Calculated properties

Calculations on La2SbTe (space group R-3m) with GGA-PBEsol yield an elastic constant C13 of 48.46 GPa, an elastic constant C33 of 79.23 GPa, an elastic constant C44 of 51.56 GPa, a Drude plasma energy (mean over directions) of 3.954 eV, a Drude plasma energy (in the basal plane) of 3.919 eV and a Drude plasma energy (along c) of 4.023 eV.
Calculations on Zn5MgTe6 (space group P3m1) with GGA-PBEsol yield an elastic constant C13 of 26.83 GPa, an elastic constant C33 of 93.14 GPa, an elastic constant C44 of 15.75 GPa, a Poisson's ratio (Hill average) of 0.311, a longitudinal speed of sound in a polycrystal of 3.712 km/s and a transverse speed of sound in a polycrystal of 1.943 km/s.
Calculations on Sc2PC (space group R-3m) with GGA-PBEsol yield an elastic constant C13 of 89.40 GPa, an elastic constant C33 of 186.2 GPa, an elastic constant C44 of 86.85 GPa, a Drude plasma energy (mean over directions) of 4.875 eV, a Drude plasma energy (in the basal plane) of 5.863 eV and a resistivity times mean free path, ρλ (mean over directions) of 14.76 10⁻¹⁶ Ω m².
Calculations on BaMg2As2O8 (space group R-3) with GGA-PBEsol yield an elastic constant C13 of 33.58 GPa, an elastic constant C33 of 52.54 GPa, an elastic constant C44 of 42.19 GPa, a Poisson's ratio (Hill average) of 0.213, a longitudinal speed of sound in a polycrystal of 5.112 km/s and a transverse speed of sound in a polycrystal of 3.088 km/s.
With GGA-PBEsol, we obtain for InAgPt2 (space group P4/mmm) an elastic constant C13 of 162.3 GPa, an elastic constant C33 of 240.8 GPa, an elastic constant C44 of 81.12 GPa, a Poisson's ratio (Hill average) of 0.347, a longitudinal speed of sound in a polycrystal of 4.158 km/s and a transverse speed of sound in a polycrystal of 2.015 km/s.
Calculations on Tl2CdGeS4 (space group I-42m) with LDA yield an elastic constant C13 of 23.20 GPa, an elastic constant C33 of 103.3 GPa, an elastic constant C44 of 9.31 GPa, a Poisson's ratio (Hill average) of 0.344, a longitudinal speed of sound in a polycrystal of 2.981 km/s and a transverse speed of sound in a polycrystal of 1.452 km/s.
Calculations on Nb2WZn (space group P4/mmm) with GGA-PBEsol yield an elastic constant C13 of 145.6 GPa, an elastic constant C33 of 255.0 GPa, an elastic constant C44 of 89.83 GPa, a Poisson's ratio (Hill average) of 0.312, a longitudinal speed of sound in a polycrystal of 5.259 km/s and a transverse speed of sound in a polycrystal of 2.749 km/s.
With HSE06, we obtain for NiRuTa2 (space group P4/mmm) an elastic constant C13 of 208.8 GPa, an elastic constant C33 of 361.7 GPa, an elastic constant C44 of 104.9 GPa, a Poisson's ratio (Hill average) of 0.377, a longitudinal speed of sound in a polycrystal of 4.796 km/s and a transverse speed of sound in a polycrystal of 2.133 km/s.
Calculations on Y2Ga (space group I4/mmm) with HSE06 yield an elastic constant C13 of 43.81 GPa, an elastic constant C33 of 83.63 GPa, an elastic constant C44 of 48.47 GPa, a Poisson's ratio (Hill average) of 0.232, a longitudinal speed of sound in a polycrystal of 4.495 km/s and a transverse speed of sound in a polycrystal of 2.655 km/s.
With GGA-PBEsol, we obtain for SnGaMg2 (space group I4/mmm) an elastic constant C13 of 39.21 GPa, an elastic constant C33 of 85.50 GPa, an elastic constant C44 of 14.10 GPa, a Drude plasma energy (mean over directions) of 9.346 eV, a Drude plasma energy (in the basal plane) of 9.798 eV and a Drude plasma energy (along c) of 8.370 eV.
Calculations on Al2CuNi (space group P-6m2) with GGA-PBEsol yield an elastic constant C13 of 94.38 GPa, an elastic constant C33 of 290.4 GPa, an elastic constant C44 of 81.28 GPa, a Drude plasma energy (mean over directions) of 6.111 eV, a Drude plasma energy (in the basal plane) of 5.450 eV and a Drude plasma energy (along c) of 7.254 eV.
Calculations on VCu3S3Te (space group R3m) with GGA-PBEsol yield an elastic constant C13 of 33.94 GPa, an elastic constant C33 of 78.72 GPa, an elastic constant C44 of 33.89 GPa, a Poisson's ratio (Hill average) of 0.255, a longitudinal speed of sound in a polycrystal of 4.194 km/s and a transverse speed of sound in a polycrystal of 2.407 km/s.
With r²SCAN+D3(BJ), we obtain for ordered VSe1.5Te0.5 (space group P-6m2) an elastic constant C13 of 13.16 GPa, an elastic constant C33 of 43.83 GPa, an elastic constant C44 of 11.66 GPa, a largest spin moment on one atom of 1.174 μB and a Poisson's ratio (Hill average) of 0.276.
With HSE06, we obtain for ordered Ba0.5Ca0.5O (space group P63/mmc) an elastic constant C13 of 45.86 GPa, an elastic constant C33 of 192.7 GPa, an elastic constant C44 of 43.90 GPa, a Poisson's ratio (Hill average) of 0.273, a longitudinal speed of sound in a polycrystal of 5.487 km/s and a transverse speed of sound in a polycrystal of 3.066 km/s.
Calculations on PdTiS2 (space group P-6m2) with GGA-PBEsol yield an elastic constant C13 of 71.47 GPa, an elastic constant C33 of 427.1 GPa, an elastic constant C44 of 15.85 GPa, a Drude plasma energy (mean over directions) of 3.618 eV, a Drude plasma energy (in the basal plane) of 3.025 eV and a Drude plasma energy (along c) of 4.578 eV.
Calculations on TiIrRhAl (space group I-4m2) with HSE06 yield an elastic constant C13 of 166.1 GPa, an elastic constant C33 of 388.6 GPa, an elastic constant C44 of 131.7 GPa, a Poisson's ratio (Hill average) of 0.269, a longitudinal speed of sound in a polycrystal of 6.157 km/s and a transverse speed of sound in a polycrystal of 3.462 km/s.